Calculated properties

crystal, space group, system, theory, computed VBM–CBM gap [eV]
Cu₂Pt (112̄0) surface, "P3̄m1, no. 164", film thickness 6.7 Å, HSE, 0.0
Lu2PdCu, Pmc21, -, HSE, 0.0
Ca₃Ga₃Ni₂ (010) surface, "C2/m, no. 12", film thickness 8.2 Å, HSEsol, 0.0
ScVSb, Pnma, "(001) surface, 12.6 Å film", HSE, 0.0
AuBr₄CuI₂Rb₂, "Fmmm, no. 69", -, r²SCAN, 0.6
Mo₈Nb₂W (100) surface, "C2/m, no. 12", film thickness 7.8 Å, HSE, 0.0
Ag₂Pd, "Pnma, no. 62", -, r²SCAN, 0.0
As₃CuGe₂ (100) surface, "Imm2, no. 44", film thickness 7.9 Å, GGA-PBEsol, 0.0